Calculated properties

Crystal & System & Theory & Remark & Result \\
\hline
α-cristobalite SiO2(101) with 4.9 single silanols per nm² & F atom (in C2H5F4W; bonded to W; accepting an H bond from O; one of 3 alike) of the adsorbed product of the step O-WF5* + BEt3 → O-WEtF4* + BEt2F (earlier: WF6 binds at O-H and loses F as HF), coverage 0.61 per nm² & PBEsol ΔSCF on r2SCAN+rVV10 geometries & its lab check passed, but had no case like this; the product may have lower forms & F 1s binding energy (referenced to the vacuum level of the adsorbate-free surface, calibrated to one measured line) 691.30 eV \\
Ru replacing Cu at the (101)[010] STGB in θ-CuAl$_{2}$ & one impurity atom per 0.92 nm² & RPBE & not checked against measurements; a lower structure of the clean boundary exists & minimum segregation energy over all sites, relative to a substitutional site in bulk CuAl$_{2}$ (negative if bound) -0.25 eV \\
In-substituted AlN in the layered hexagonal phase, kept flat, with In at 33.3% cation-site occupancy & epitaxially strained to the (0001) plane of the wurtzite phase at +3% biaxial strain, single Al$_{32}$In$_{16}$N$_{48}$ SQS & DFT-PBEsol & not checked against measurements & unit-cell edge length a 3.344 angstrom; unit-cell parameter c 4.658 angstrom \\
Cu2O(100) with 5.6 bridging OH per nm² (a model of copper's native oxide) & reaction [C2H5O]* + HfCl4 → Cl* + [C2H5O]HfCl3 at a full inhibitor layer of ethanol (bound by EtOH + OH* → C2H5O* + H2O; 5.6 per nm²), 1.43 nm² cell, gas at 10 Pa & transition-state theory on HSE06-D3(BJ)//r2SCAN+rVV10 & not checked against measurements; a higher saddle may lie on the way; an unconfirmed saddle; other bonds change too; with estimated vibrations & decadic logarithm of the reverse reaction rate constant, k in s⁻¹, at 250 °C -3.6 \\